{"formula": "orthorhombic scandium aluminum indium nitride (Sc4AlInN6)", "sg": "Cmmm", "xc": "PET-OMat-S+D3(BJ) (machine-learned potential)", "elastic Debye temperature [K]": 784.6}
{"formula": "monoclinic indium gallium aluminum arsenide (In2GaAl2As5)", "sg": "C2", "case": "(100) surface, 13.9 Å thick film", "xc": "DFT-PBEsol", "surface energy [J/m²]": 0.90}
{"formula": "trigonal IrSn intermetallic", "sg": "P-3m1", "case": "Ru substitutional on Ir, substituted fraction x = 1/18", "xc": "hybrid DFT (HSE06)", "remark": "doubtful: it includes the strain energy of another functional's geometry", "substitution energy [eV]": 0.74}
{"formula": "rhombohedral InAu2SbBi2", "sg": "R3m", "xc": "PET-OMat-S (machine-learned potential)", "formation energy [eV per atom]": -0.06}
{"formula": "trigonal magnesium zinc arsenide (Mg2ZnAs2)", "sg": "P3m1", "case": "Be substitutional on Mg (6-fold site), substituted fraction x = 1/12", "xc": "B3LYP", "calculated widest gap near the Fermi level [eV]": 1.626, "calculated gap between filled and empty levels [eV]": 1.626}
{"formula": "orthorhombic Ag2CaGeS4", "sg": "I222", "xc": "hybrid DFT (HSE06)", "calculated band gap [eV]": 1.31}
{"formula": "hexagonal Y2CS", "sg": "P6_3/mmc", "case": "N substitutional on C, substituted fraction x = 1/8", "xc": "DFT (LDA)", "remark": "doubtful: it includes the strain energy of another functional's geometry", "substitution energy [eV]": -3.78}
{"formula": "KBiSSe", "sg": "R3m", "xc": "PET-OMAD-S+D3(BJ) (machine-learned potential)", "volume [Å³ per atom]": 26.8}
{"formula": "monoclinic yttrium scandium antimonide (Y5ScSb6)", "sg": "C2/m", "case": "Ge substitutional on Sb (site 2 of 2), substituted fraction x = 1/18", "xc": "PET-OMAD-S (machine-learned potential)", "substitution energy [eV]": 0.87}
{"formula": "monoclinic barium iridate", "sg": "C2/c", "case": "Br substitutional on O (site 5 of 5), substituted fraction x = 1/18", "xc": "hybrid DFT (HSE06)", "density of states within about 0.4 eV of the Fermi level [states/eV per atom]": 0.365}
{"formula": "cubic yttrium scandium nitride (YSc7N8)", "sg": "Fm-3m", "case": "neutral Sc vacancy (site 1 of 2), 32-atom cell, chemical potentials of the pure elements", "xc": "PET-OMat-S (machine-learned potential)", "formation energy [eV]": 8.83}
{"formula": "Ir2PdSi2", "sg": "P4/mbm", "xc": "DFT (LDA)", "remark": "doubtful: it includes the strain energy of another functional's geometry", "formation energy [eV per atom]": -0.58}
{"formula": "monoclinic zirconium tin selenide (ZrSnSe4)", "sg": "P2/c", "case": "isolated sheet, 1L", "xc": "HSE06+D3", "mean distance to the nearest neighbour [Å]": 2.650, "height between the outermost atoms [Å]": 3.181, "lattice constant a [Å]": 6.572, "lattice constant b [Å]": 7.676}
{"formula": "rhombohedral La2YFe9 intermetallic", "sg": "R-3m", "case": "neutral Fe vacancy (site 2 of 3), 36-atom cell, chemical potentials of the pure elements", "xc": "DFT (r2SCAN)", "formation energy [eV]": 1.62}
{"formula": "tetragonal beryllium copper bromide (BeCu2Br4)", "sg": "I-42m", "case": "(100) surface, 5.6 Å thick film", "xc": "hybrid DFT (HSE06)", "calculated band gap [eV]": 4.13}
{"formula": "tetragonal V4WIr5 intermetallic", "sg": "P4/mmm", "case": "(101) surface, 10.8 Å thick film", "xc": "DFT-PBEsol", "remark": "doubtful: the cells may differ in a second way, such as a distortion that only some of them made, so their differences needn't come from the stated change", "surface energy [J/m²]": 3.20}
{"formula": "Ti2ZnAl3", "sg": "Cmmm", "xc": "PBEsol+DMFT", "largest lasting moment of a d shell in the paramagnet [μB]": 0.162, "largest instantaneous moment of a d shell [μB]": 1.661, "mass enhancement of the quasiparticles": 1.165}
{"formula": "monoclinic Fe2Zr2Sc2SiGe3", "sg": "Cm", "xc": "DFT (r2SCAN)", "density of states within about 0.4 eV of the Fermi level [states/eV per atom]": 0.638, "energy of mixing from ScZrFeGe2 and ScZrFeSi2 in the C2/m structure [meV/atom]": -19.52}
{"formula": "monoclinic vanadium manganese bromide (V2MnBr6)", "sg": "C2/m", "case": "isolated sheet, 1L", "xc": "optB86b-vdW", "remark": "not the ground state", "largest spin moment on one atom [μB]": 4.405}
{"formula": "tetragonal RuIr2Co intermetallic", "sg": "I-4m2", "case": "neutral Ru vacancy, 32-site supercell", "xc": "DFT (r2SCAN)", "density of states within about 0.4 eV of the Fermi level [states/eV per atom]": 1.021, "spin polarisation near the Fermi level [%]": -7.89, "net spin moment of the cell [μB]": 19.08, "largest spin moment on one atom [μB]": 1.920}
{"formula": "hexagonal CuSc4C2Sb", "sg": "P-6m2", "case": "neutral Sc vacancy (site 2 of 2), 32-atom cell, chemical potentials of the pure elements", "xc": "hybrid DFT (HSE06)", "remark": "doubtful: it includes the strain energy of another functional's geometry", "formation energy [eV]": 3.32}
{"formula": "monoclinic magnesium zinc oxide (Mg3ZnO4)", "sg": "Cm", "case": "Na substitutional on Mg (site 1 of 3), substituted fraction x = 1/12", "xc": "MS0", "calculated widest gap near the Fermi level [eV]": 2.773, "calculated gap between filled and empty levels [eV]": 0.000}
{"formula": "tetragonal Ag8Al intermetallic", "sg": "I4/mmm", "case": "(100) surface, 8.5 Å thick film", "xc": "r²SCAN+D4", "remark": "doubtful: it includes the strain energy of another functional's geometry", "surface energy [J/m²]": 1.29}
{"formula": "monoclinic barium thorium silver selenide (Ba2ThAg2Se5)", "sg": "C2/m", "case": "(010) surface, 6.5 Å thick film", "xc": "MS1", "electron affinity [eV]": 3.03}